With r²SCAN, we obtain for MgF$_2$ [P4$_2$/mnm, tetragonal] (rutile structure, uniaxial tensile stress along [001]) (remark: not checked against measurements; approximate; only a few wavevectors were tested) a true stress at the first instability (by a soft phonon) of 21.2 GPa and an engineering tensile strain at the first instability of 18.9 %.